Calculated properties

| compound | space group | system | method | remark | result |
|---|---|---|---|---|---|
| Na2Ge2Br3I3 | Pmmm | at 1.5 GPa | DFT (PBEsol) | - | calculated band gap 0.00 eV |
| OsMnO4 | Cmmm | - | RPBE | doubtful: it relaxed to a cell whose proportions differ from the given one's by over 8% | energy of formation -1.31 eV/atom |